Simulation summary

When the Cu/Cu via interface, fcc (111) on both sides, with 3 Cl atoms/nm² at the interface (from bottom to top, no twist between close-packed directions, aligned leads) is calculated with r2SCAN (remark: an idealized interface), the mean Bader charge of the interlayer's Cl atoms is -0.59 e and the shortest Cl-Cu distance is 2.34 Å. When CsCl-structured RuAl(110) on both sides of 12.7 Cl atoms per square nanometre (layers listed bottom to top, close-packed directions aligned) is calculated with r2SCAN (remark: an idealized interface), the mean Bader charge of the interlayer's Cl atoms is -0.65 e, the shortest Cl-Al distance is 2.33 Å and the shortest Cl-Ru distance is 2.48 Å. When the Ru(0001)/Cl/Ru(0001) sandwich (hcp Ru, 7 Cl atoms per nm²) (layers listed bottom to top, close-packed directions aligned) is calculated with r2SCAN (remark: an idealized interface), the mean Bader charge of the interlayer's Cl atoms is -0.53 e and the shortest Cl-Ru distance is 2.45 Å. We ran r2SCAN on the Ir2Si-terminated MnP-type IrSi(101) / 7.3 Cl atoms per nm² / Ir2Si-terminated MnP-type IrSi(101) junction (layers listed bottom-up, with close-packed rows aligned and the two leads in twin orientation) (remark: an idealized interface) and found that its mean Bader charge of the interlayer's Cl atoms is -0.46 e, its shortest Cl-Si distance is 3.51 Å and its shortest Cl-Ir distance is 2.37 Å. When MnP-structured PtSi(010) on both sides of 7.5 Cl atoms per square nanometre (layers listed bottom to top, close-packed directions aligned) is calculated with r2SCAN (remark: an idealized interface; a lower structure may exist), the mean Bader charge of the interlayer's Cl atoms is -0.76 e, the shortest Cl-Si distance is 2.07 Å and the shortest Cl-Pt distance is 3.08 Å. When CsCl-structured IrAl(110) on both sides of 7.9 Cl atoms per square nanometre (layers listed bottom to top, close-packed directions aligned) is calculated with r2SCAN (remark: an idealized interface), the mean Bader charge of the interlayer's Cl atoms is -0.62 e, the shortest Cl-Al distance is 2.67 Å and the shortest Cl-Ir distance is 2.50 Å.